First-principles data

Formula	Space group	Method	Remark	Magnetic moment [μ_B/atom]	experiment
AgGaHg₂Se₄	I4̄2m, no. 121	HSE06	-	0.00	-
CaPo	Fm-3m	r2SCAN	-	0.00	-
Rh₅Ru₄	I4/mmm, no. 139	r2SCAN	-	0.00	-
MgZn7O8	P3m1	r2SCAN	-	0.00	-
epsilon-FeSi	P213	r2SCAN	the magnetic order is undecided	0.00	FeSi (phase not stated): saturation moment per atom 0.1 μB (5 K, disordered alloy, per Fe atom, magnetisation measurements)
ScZr2In	P4/mmm	r2SCAN	-	0.00	-
Cu3ZnV4O14	P1	r2SCAN+U	the magnetic order is undecided	0.05	-
Ge₃Sr	P6₃/mmc, no. 194	r2SCAN	-	0.00	-
chalcopyrite MgSiP2	I-42d	r2SCAN+rVV10	-	0.00	-
Cr₇Ho₈O₃₂Sb	I222, no. 23	r2SCAN+U	4f moments left out	0.15	-
CdHgOSe	Pca2₁, no. 29	HSEsol	-	0.00	-
Ir₄La₃Mg₇	C2/m, no. 12	r2SCAN	-	0.00	-
Ti2NbC2	R-3m	r2SCAN	-	0.14	-
LaMgGa	P-62m	HSEsol	-	0.00	-
TiNbSbO6	Cc	HSE06	-	0.00	-
AlCuHg₂Te₄	I4̄, no. 82	r2SCAN+rVV10	-	0.00	-